DFT results

In3GaAl2Sb6 (P2, #3), Tl-on-In substitution (Tl_In) (site 1 of 2), 1/6 substitution by LDA (remark: doubtful: it includes the strain energy of another functional's geometry) => substitutional energy 0.55 eV
cubic BaZrO3 (Pm-3m), Cr substituting for Zr, 1 in 8 by r²SCAN+rVV10 => substitutional energy 5.58 eV
RhPdBi4 (P4/mmm, #123), Cd-on-Bi substitution (Cd_Bi), 1/16 substitution by PBEsol => substitutional energy 0.47 eV
ScPd4As2 (P42/mnm, #136), Pb-on-As substitution (Pb_As), 1/8 substitution by LDA (remark: doubtful: it includes the strain energy of another functional's geometry) => substitutional energy 1.17 eV